First-principles data

[r2SCAN ΔSCF on r2SCAN+rVV10 geometries] amorphous Al2O3 with 7.2 F per nm², F atom (bonded to 3 Al of the surface) of reacted HF (split into F (on Al) and H (on O)), coverage 0.90 per nm² (remark: its lab check passed, but had no case like this; one small patch, and a learned potential made the glass; the surface is metastable, as it has a lower form; other products may be lower): BE(F 1s) relative to E_vac of the surface prior to adsorption (single-line experimental calibration) = 693.29 eV
[HSE06 ΔSCF on r2SCAN+rVV10 geometries] clean m-HfO₂(1̄11), F atom (in F3Si; bonded to Si, and to Hf of the surface) of reacted SiF4 (split into F3Si (on Hf and O) and F (on Hf)), coverage 0.76 × 10¹⁴ cm⁻² (remark: its lab check passed, but had no case like this; other products may be lower): BE(F 1s) relative to E_vac of the surface prior to adsorption (single-line experimental calibration) = 693.00 eV
[PBEsol ΔSCF on r2SCAN+rVV10 geometries] clean RuAl(110) slab, F atom (bonded to Al and Ru of the surface) of reacted SF4 (split into FS (on Ru), F (on Al) and 2 × F (on Al and Ru)), coverage 1.00 × 10¹⁴ cm⁻² (remark: its lab check passed, but had no case like this; other products may be lower): binding energy Eb of the fluorine 1s level with respect to the Fermi energy after calibration to one experimental line = 684.23 eV
[PBEsol ΔSCF on r2SCAN+rVV10 geometries] SiO₂ (amorphous, dried, strained and exposed Si, free OH: 1.4/nm²), F atom (in F5W; bonded to W; one of 5 alike) of reacted WF6 (split into F5W (on O) and F (on Si)), coverage 0.69 × 10¹⁴ cm⁻² (remark: its lab check passed, but had no case like this; one small patch, and a learned potential made the glass; the surface is metastable, as it has a lower form; other products may be lower; less sure, as electrons probably drifted into a level that the hole pulls down): BE(F 1s) relative to E_vac of the surface prior to adsorption (single-line experimental calibration) = 691.95 eV
[r2SCAN ΔSCF on r2SCAN+rVV10 geometries] clean NiAl(110) slab, F atom (bonded to 2 Al of the surface) of reacted SF4 (split into S (on Al and Ni), 2 × F (on Al and Ni) and 2 × F (on Al)), coverage 1.08 × 10¹⁴ cm⁻² (remark: its lab check passed, but had no case like this; other products may be lower): binding energy Eb of the fluorine 1s level with respect to the Fermi energy after calibration to one experimental line = 684.98 eV
[PBEsol ΔSCF on r2SCAN+rVV10 geometries] bare Ru(0001) surface, F atom (in F5W; bonded to W, and to Ru of the surface; F-W 1.97 Å, F-surface Ru 2.21 Å; one of 2 alike) of the adsorbed product of the step WF6 → WF5* + F*, coverage 0.99 × 10¹⁴ cm⁻² (remark: its lab check passed, but had no case like this; the product may have lower forms): binding energy Eb of the fluorine 1s level with respect to the Fermi energy after calibration to one experimental line = 684.49 eV
[RPBE ΔSCF on r2SCAN+rVV10 geometries] bare Rh(111) surface, F atom (bonded to 2 Rh of the surface) of reacted ClF3 (split into Cl (on Rh) and 3 × F (on Rh)), coverage 1.01 × 10¹⁴ cm⁻² (remark: its lab check passed, but had no case like this; other products may be lower): binding energy Eb of the fluorine 1s level with respect to the Fermi energy after calibration to one experimental line = 682.51 eV
[r2SCAN ΔSCF on HSE06 geometries] SiO₂/4H-SiC(11̄00), added F atom (bonded to 1 Si at 1.59 Å; 1.2 Å into the amorphous SiO2 from the interface) at a Si dangling bond (backed by three C) with added F (charge 0; 0.5 Å into the amorphous SiO2 from the interface) in a stack (remark: atoms' shifts narrowly missed their lab check; one small model of the interface): F 1s XPS peak position in binding energy (4H-SiC VBM at zero, calibrated to one measured peak) = 684.66 eV
[HSE06 ΔSCF on r2SCAN+rVV10 geometries] amorphous InGaZnO4 with 6.9 OH per nm², F atom (bonded to B; one of 2 alike) of intact adsorbed BF3, coverage 0.86 per nm² (remark: its lab check passed, but had no case like this; one small patch, and a learned potential made the glass; the surface is metastable, as it has a lower form; partly dissociated, with a bond stretched by over 18%; a bond of the surface opens): BE(F 1s) relative to E_vac of the surface prior to adsorption (single-line experimental calibration) = 690.78 eV
[PBEsol ΔSCF on r2SCAN+rVV10 geometries] gaseous tantalum pentafluoride (TaF5), F atom (bonded to Ta; F-Ta 1.84 Å; one of 3 alike), isolated gas-phase molecule (remark: its lab check passed, but lacked some of these elements): F 1s BE (vs. E_vac, one-point calibration to experiment) = 693.43 eV, F 1s core-electron binding energy shift (ΔCEBE) relative to F bound to H in an isolated HF molecule = -0.88 eV
[HSE06 ΔSCF on r2SCAN+rVV10 geometries] H-terminated Si(100)-(2×1) (one H per dimer atom), F atom (in FN; bonded to N) of reacted NF3 (split into FN (on Si) and 2 × F (on Si)), coverage 0.85 × 10¹⁴ cm⁻² (remark: other products may be lower; less sure, as electrons probably drifted into a level that the hole pulls down): BE(F 1s) relative to E_vac of the surface prior to adsorption (single-line experimental calibration) = 689.83 eV
[HSE06 ΔSCF] amorphous Al2O3 on amorphous InGaZn4O7, added F atom (bonded to 2 Al at 1.75 to 1.96 Å with an angle of 100°; 1.8 Å into the amorphous Al2O3 from the interface) at an O vacancy with added 2 F (charge 0; 0.9 Å into the amorphous Al2O3 from the interface) in a stack (remark: atoms' shifts narrowly missed their lab check; one small model of the interface): F 1s core-level binding energy referenced to the a-InGaZn₄O₇ VBM (calibrated against one experimental line) = 683.32 eV
[r2SCAN ΔSCF on r2SCAN+rVV10 geometries] TiSi₂(001) (Strukturbericht C54, clean surface), F atom (bonded to H, and to Ti of the surface) of intact adsorbed HF, coverage 0.64 × 10¹⁴ cm⁻² (remark: its lab check passed, but had no case like this; the thin slab distorts; the surface is metastable, as it has a lower form): binding energy Eb of the fluorine 1s level with respect to the Fermi energy after calibration to one experimental line = 686.78 eV
[PBEsol ΔSCF on r2SCAN+rVV10 geometries] bare W(110) surface, F atom (bonded to W of the surface) of reacted hexafluorobutadiene (split into 3 × F (on W) and C4F3 (on W)), coverage 0.88 × 10¹⁴ cm⁻² (remark: its lab check passed, but had no case like this; other products may be lower): binding energy Eb of the fluorine 1s level with respect to the Fermi energy after calibration to one experimental line = 683.84 eV
[r2SCAN ΔSCF on r2SCAN+rVV10 geometries] bare Co(0001), F atom (bonded to Mo; F-Mo 1.83 Å; one of 2 alike) of intact adsorbed MoF6, coverage 1.19 per nm² (remark: its lab check passed, but had no case like this; at best metastable, as a reacted form is lower; a charge-transfer final state, so the main line may lie higher): binding energy Eb of the fluorine 1s level with respect to the Fermi energy after calibration to one experimental line = 683.48 eV
[PBEsol ΔSCF on r2SCAN+rVV10 geometries] adsorbate-free CoSi₂(111) cut to expose an intact Si-Co-Si sandwich layer, F atom (bonded to C) of intact adsorbed CF, coverage 0.91 × 10¹⁴ cm⁻² (remark: its lab check passed, but had no case like this; at best metastable, as a reacted form is lower; a bond of the surface opens): binding energy Eb of the fluorine 1s level with respect to the Fermi energy after calibration to one experimental line = 684.97 eV